{"compound": "a free-standing (110) film of 6 cation layers cut from tetragonal (P42/nmc) HfO2", "system": "indexed on a 3.6 × 3.6 × 5.2 Å cell, with 1 × (O replaced by NH) on each face per 26 Å² cell", "method": "one-shot HSE06 on r2SCAN+rVV10 orbitals and geometries", "remark": "not checked against measurements; the film left that phase as it relaxed, and what it became depends on the search", "surface excess energy per unit area, averaged over the top and bottom surfaces and referenced to the crystal and free NH3 and H2O at 0 K [J/m^2]": 1.669}